Simulation summary

MgRh2 (P63/mmc) by r²SCAN => 450 nm reflectance 63 %, 550 nm reflectance 58 %, 633 nm reflectance 62 %, 650 nm reflectance 63 %
silver manganese sulfide AgMnS2 (C2/m, no. 12) by r²SCAN (remark: elastically unstable) => elastic stiffness constant C44 -5.6 GPa, elastic stiffness constant C55 12.9 GPa, elastic stiffness constant C66 1.2 GPa, elastic stiffness constant C15 9.7 GPa, elastic stiffness constant C25 6.4 GPa, elastic stiffness constant C35 43.3 GPa
YMn4B4 (P2/c) by r²SCAN => elastic stiffness constant C11 278 GPa, elastic stiffness constant C12 36.9 GPa, elastic stiffness constant C13 120 GPa, elastic stiffness constant C22 471 GPa, elastic stiffness constant C23 27.8 GPa, elastic stiffness constant C33 316 GPa
Ag2SnTe3 (Cmc21) by r2SCAN+rVV10 shifted to the HSE06 gap => n(0) 3.39, ε_inf 11.5, RI at 589 nm 3.11, static electronic birefringence 0.122, Δn(589 nm) 0.025, direct absorption edge (α = 1 μm⁻¹) 0.67 eV